Calculated properties

Crystal & Space group & Theory & Remark & Heat of formation [eV atom⁻¹] \\
\hline
Zn₂Cr₃O₈ & C2/m, no. 12 & rMS-RPBEl & doubtful: it includes the strain energy of another functional's geometry & -1.6 \\
RuOs₂Pd₄ & C2/m, no. 12 & BEEF-vdW & - & 0.2 \\
Sn₂PbSi₃C₄Ge₂ & P1, no. 1 & DFT-r2SCAN & - & 0.6 \\
Ti2Nb2CN3 & P4mm & DFT-PBEsol & - & -1.4 \\